First-principles data

1. monoclinic PbGe2Br6 (C2/m, No. 12): DFT-LDA (remark: doubtful: it relaxed to a cell whose proportions differ from the given one's by over 8%) compression modulus 12 GPa
2. monoclinic ZrWMoN2 (Cc, No. 9): DFT (PBEsol) compression modulus 302 GPa
3. Ni2CuAl3 (Cmmm): HISS compression modulus 161 GPa
4. In2TiF6 (C2/m): r2SCAN meta-GGA (remark: doubtful: it relaxed to a cell whose proportions differ from the given one's by over 8%) compression modulus 12 GPa
5. La2Au4Zn3Cd (C222): MACE-MPA-0 (machine-learned potential) compression modulus 72 GPa
6. orthorhombic Ta3Pt4Cu (Pmmm, No. 47): HSE06 hybrid DFT compression modulus 252 GPa
7. orthorhombic La2GeSi (Pmc21, No. 26): DFT (PBEsol) compression modulus 72 GPa
8. tetragonal Ag2CuSbS4 (I-42m, No. 121): WC compression modulus 67 GPa
9. hexagonal Mo2Se3Te (P-6m2, No. 187): HSE06+D3(BJ) compression modulus 67 GPa
10. monoclinic MgCd2BiClI2 (Pm, No. 6): DFT (PBEsol) compression modulus 15 GPa
11. orthorhombic HfSSe (Pnma, No. 62): r2SCAN meta-GGA compression modulus 83 GPa
12. rhombohedral Zr2IrCo3 (R-3m, No. 166): PET-OMat-S (machine-learned potential) compression modulus 180 GPa
13. trigonal Y2AlN3 (P-3m1, No. 164), lattice parameters set to Sc2AlN3 values: DFT (PBEsol) compression modulus 372 GPa
14. hexagonal lutetium monotelluride (LuTe) (P-6m2, No. 187): r2SCAN meta-GGA compression modulus 68 GPa
15. tetragonal Hg2SiS4 (I-4, No. 82): DFT (PBEsol) compression modulus 36 GPa
16. rhombohedral Ga2AlBAs4 (R3m, No. 160): PET-MAD-S 1.6 (machine-learned potential) compression modulus 76 GPa